Computed values

Zr₃HfS₆(0 1 0) surface (C2/m), slab thickness = 10.7 Å
functional: DFT (PBEsol)
electronic density of states near the Fermi level (within about 0.2 eV): 0.454 states/eV per atom

ZnIrSrO₅ (C2/c), neutral vacancy on the O sublattice (site 1 of 3), 32-atom supercell
functional: HSE06 hybrid DFT
electronic density of states near the Fermi level (within about 0.4 eV): 0.033 states/eV per atom
near-EF spin polarization: -80.09 %
net spin magnetic moment per cell: 2 Bohr magnetons
largest atomic spin magnetic moment: 1.005 Bohr magnetons

Pb₃Sn₄GeSe₂Te₆ (Pm)
functional: PBE0
remark: doubtful
calculated band gap Eg: 1.03 eV

Ge₂Bi₂STe₄ (R3m), neutral vacancy on the Te sublattice (next to 3 Bi), 36-atom supercell, referenced to the pure elements
functional: r2SCAN+rVV10
formation enthalpy: 1.54 eV

AlRu₂Nb (Fm-3m), Pt replacing Ru, 1 of 16 replaced
functional: DFT (PBEsol)
electronic density of states near the Fermi level (within about 0.4 eV): 0.380 states/eV per atom

Cu₂MgSiSe₄ (Pmn2₁), Co replacing Cu, 1 of 8 replaced
functional: PBEsol+DMFT
maximum long-time d-shell magnetic moment in the paramagnetic phase: 1.936 Bohr magnetons
largest instantaneous d-shell magnetic moment: 1.990 Bohr magnetons

GaInS₃ (Cmc2₁), isolated sheet, 1-layer-thick film
functional: rev-vdW-DF2
harmonic average of the effective mass of holes over crystal directions: 0.766 m0

K2NiF4-type AgCs₂F₄(0 0 1) surface (I4/mmm), slab thickness = 14.4 Å
functional: r2SCAN+SOC
electronic density of states near the Fermi level (within about 0.2 eV): 0.461 states/eV per atom

CoTeO₃ (Pnma)
functional: PBEsol+DMFT
remark: not the ground state
maximum long-time d-shell magnetic moment in the paramagnetic phase: 2.879 Bohr magnetons
largest instantaneous d-shell magnetic moment: 2.902 Bohr magnetons

InAg₂(0 1 0) surface (Pnma), slab thickness = 8.4 Å
functional: r2SCAN meta-GGA
mean nearest-neighbour distance: 2.907 Å
distance between the top and bottom atomic planes of the slab: 6.874 Å
minimum distance between any two atoms: 2.896 Å

AlGa₂Hf₂(1 0 0) surface (Fdd2), slab thickness = 7.0 Å
functional: BLYP
remark: doubtful: it includes the strain energy of another functional's geometry
surface formation energy: 1.14 J/m2

CrTi₂HfC₄ (C2/m)
functional: DFT (PBEsol)
remark: without LO-TO splitting
highest-frequency Γ mode without LO–TO splitting: 738 1/cm

MoCs₂F₆ (P-3m1)
functional: revPBE0
largest atomic spin magnetic moment: 1.294 Bohr magnetons

Sn₃TiS₈ (C2/m)
functional: DFT-LDA
calculated HOMO-LUMO gap: 0.000 eV

Pd₄InSb₃(0 1 0) surface (Imm2), slab thickness = 11.2 Å
functional: HSE06 hybrid DFT
remark: doubtful: it includes the strain energy of another functional's geometry
surface formation energy: 1.10 J/m2

ScHfIrCo (F-43m), (110) surface, 6.7 Å film
functional: r2SCAN meta-GGA
surface formation energy: 2.06 J/m2